Calculated properties

| crystal | system | functional | remark | result |
|---|---|---|---|---|
| clean (110) surface of tungsten | H2 adsorbed on a full inhibitor layer of 1-hexyne (bound by BuCCH → C6H9* + ½ H2; 5.4 per nm²), supercell area of 1.48 nm² | rev-vdW-DF2//r²SCAN+rVV10 | r2SCAN+rVV10 missed its lab check on layers' densities and losses | adsorption energy of the intact molecule, negative when bound 0.01 eV |
| amorphous HfO2 with 6.7 OH per nm² | reaction O-H* + Hf(OiPr)4 → O-Hf(OiPr)3* + iPrOH (Hf(OiPr)4 = tetraisopropoxohafnium) at a full inhibitor layer of bis(dimethylamino)dimethylsilane (bound by SiMe2(NMe2)2 + H* → SiC4H12N* + C2H7N; 1.7 per nm²), 1.19 nm² cell, gas at 10 Pa | transition-state theory on ωB97M-V//r²SCAN+rVV10 | not checked against measurements; a surface atom is drawn up, over an unknown barrier; one patch of a glass that a learned potential made; with estimated vibrations | Arrhenius-form activation energy for release of the gaseous product from the surface at 250 °C 0.79 eV; log10 k_des (k_des in s⁻¹) for the gaseous product at 250 °C 9.7 |
| clean (0001) surface of ruthenium | reaction Ru(tmm)(CO)3 → C7H5O3Ru* + H* (by C-H scission; Ru(tmm)(CO)3 = tricarbonyl(trimethylenemethane)ruthenium) at a full inhibitor layer of 1-octanethiol (bound by OctSH → C8H17S* + ½ H2; 5.7 per nm²), less one molecule per cell,, supercell area of 1.57 nm² | rev-vdW-DF2//r²SCAN+rVV10 | not checked against measurements; the inhibitors move aside, over an unknown barrier; the reference layer relaxed to a lower form | E(adsorbed products) − E(separated reactants) 0.57 eV |
| methylated amorphous SiO2 (a model of SiOCH), with 2.8 Si-CH3 and 1.4 OH per nm² | reaction CCTBA → Co2(CO)5(C6H10)* + CO (CCTBA = dicobalt hexacarbonyl tert-butylacetylene) at a full inhibitor layer of (dimethylamino)trimethylsilane (bound by SiMe3(NMe2) + H* → SiC3H9* + C2H7N; 0.7 per nm²), 1.45 nm² cell, gas at 10 Pa | transition-state theory on r²SCAN+rVV10 | not checked against measurements; one patch of a glass that a learned potential made; the slab may have a lower form; with estimated vibrations | Arrhenius parameter E_a for the rate constant from the adsorbed state at 250 °C 2.41 eV; log10 of the forward prefactor in s⁻¹ at 250 °C, with the adsorbed state as the initial state 11.4; log10(k/s⁻¹) from the adsorbed state at 250 °C -11.8; log10 of the reverse rate constant in s⁻¹ at 250 °C 7.3; log10 of the reactive sticking coefficient at 250 °C -23.9 |